Calculated properties

We ran HSE06 hybrid DFT on ordered Sn0.375Si0.125Ge0.5 (P-43m) and found that its theoretical energy gap is 0.35 eV.

When BaPtZnIn (R3m) (+0.75% uniaxial strain along [0001]) is calculated with DFT (PBEsol), the average volume per atom is 25.9 A^3/atom.

When ordered CdS0.625Te0.375 (P3m1) is calculated with r2SCAN meta-GGA, the average volume per atom is 28.8 A^3/atom.

When ordered Cd0.5Zn0.5Se0.75Te0.25 (R3m) is calculated with HSE06 hybrid DFT, the ΔH_f is -0.74 eV/atom.

We ran PET-OMAD-S (machine-learned potential) on L12 NbRu3 (-1% uniaxial strain along [001]) and found that its minimum optical phonon frequency ω_min at the Γ point (imaginary modes negative) is 148.1 cm⁻¹.

When CsKSe (P42/mmc) (on the lattice of CsRbSe) is calculated with DFT (PBEsol), the minimum optical phonon frequency ω_min at the Γ point (imaginary modes negative) is 38.12 cm⁻¹.

When SrYAu2Ga2 (P-3m1) is calculated with MACE-MPA-0 (machine-learned potential), the B_0 is 55 GPa.

When Sr3FeO (Pm-3m) is calculated with SevenNet-l3i5 (machine-learned potential), the average volume per atom is 28.4 A^3/atom.

We ran revM06 on ordered Mg0.25Hg0.75Te (R3m) and found that its theoretical lowest direct bandgap is 1.748 eV.

We ran r2SCAN meta-GGA on BaMg4Ge2Si (P4/mmm) and found that its DOS near E_F (about ±0.2 eV) is 0.122 states/eV per atom.

When LuAu5 (F-43m) is calculated with HSEsol, the average volume per atom is 18.7 A^3/atom.

When CaCd5 (P6/mmm) (on the lattice of CaAu5) is calculated with MS-B86bl, the DOS near E_F (about ±0.2 eV) is 0.306 states/eV per atom.